First-principles data

At the DFT (r2SCAN) level, InTi5Zn2 in I4/mmm, tetragonal shows a product of resistivity and electron mean free path along the least favourable axis of 64.1 ×10⁻¹⁶ Ω m².
At the r2SCAN+rVV10 level, EuLiSb in Pnma, orthorhombic shows a product of resistivity and electron mean free path along the least favourable axis of 186 ×10⁻¹⁶ Ω m² and a current spin polarization of 100 %.
At the r2SCAN+rVV10 level, Mn2SeTe2 in R-3m, rhombohedral shows a product of resistivity and electron mean free path along the least favourable axis of 43.3 ×10⁻¹⁶ Ω m² and a current spin polarization of 100 %.
According to DFT (r2SCAN), RuSn2Zr6 in P-62m, hexagonal has a product of resistivity and electron mean free path along the least favourable axis of 25.6 ×10⁻¹⁶ Ω m².
At the DFT (r2SCAN) level, CuIn2 in Fddd shows a product of resistivity and electron mean free path along the least favourable axis of 12.5 ×10⁻¹⁶ Ω m².
At the DFT (r2SCAN) level, Ag3Br2F6Tc in C2/m, monoclinic shows a product of resistivity and electron mean free path along the least favourable axis of 128 ×10⁻¹⁶ Ω m² and a current spin polarization of 99 %.
According to DFT (r2SCAN), CoNiSi4Y2 in Amm2, orthorhombic has a product of resistivity and electron mean free path along the least favourable axis of 42.5 ×10⁻¹⁶ Ω m².
According to DFT (r2SCAN), Si3SrY in Cmcm, orthorhombic has a product of resistivity and electron mean free path along the least favourable axis of 40.1 ×10⁻¹⁶ Ω m².
According to DFT (r2SCAN), Ni5PSi in P4/mmm, tetragonal has a product of resistivity and electron mean free path along the least favourable axis of 12.4 ×10⁻¹⁶ Ω m².
At the DFT (r2SCAN) level, ScRu4Ga3 in Pmmm shows a product of resistivity and electron mean free path along the least favourable axis of 22.7 ×10⁻¹⁶ Ω m² and a current spin polarization of 7 %.
According to DFT (r2SCAN), Cu2Au3Ge in P4/mmm has a product of resistivity and electron mean free path along the least favourable axis of 12.2 ×10⁻¹⁶ Ω m².
At the DFT (r2SCAN) level, LaP2Pt2 in I4/mmm, tetragonal shows a product of resistivity and electron mean free path along the least favourable axis of 58.5 ×10⁻¹⁶ Ω m².
According to DFT (r2SCAN), LaY2Pd9 in P4/mmm has a product of resistivity and electron mean free path along the least favourable axis of 27.5 ×10⁻¹⁶ Ω m².
According to DFT (r2SCAN), Ba2SrZn in P4/mmm, tetragonal has a product of resistivity and electron mean free path along the least favourable axis of 31.7 ×10⁻¹⁶ Ω m² and a current spin polarization of -2 %.
At the DFT (r2SCAN) level, CrMgS4Ti in Imma, orthorhombic shows a product of resistivity and electron mean free path along the least favourable axis of 309 ×10⁻¹⁶ Ω m² and a current spin polarization of 100 %.
According to DFT (r2SCAN), Pd2Pt3Rh3 in C2/m, monoclinic has a product of resistivity and electron mean free path along the least favourable axis of 7.06 ×10⁻¹⁶ Ω m² and a current spin polarization of -2 %.